Simulation summary

Within DFT-r2SCAN, ZnBeSi<sub>2</sub>N<sub>4</sub> (I-4, no. 82) is found to have a pressure coefficient of the highest zone-center phonon frequency of 4.52 cm⁻¹ per GPa, a mode Grüneisen parameter of the highest-frequency zone-center phonon of 1.13, a pressure coefficient of the highest-frequency Raman mode of 4.52 cm⁻¹ per GPa, a smallest zone-centre mode Grüneisen parameter γ<sub>i</sub> (ω > 50 cm⁻¹) of 0.44, a B (hydrostatic compression) of 224 GPa and an ω<sub>max</sub>(Γ) without LO-TO splitting of 895 cm^-1.